First-principles data

We ran PBEsol on the (010) face of monoclinic ordered Cd₀.₇₅Zn₀.₂₅S₀.₇₅Se₀.₂₅ [Cm] (6.1 Å thick film) and found that its electron affinity is 4.0 eV.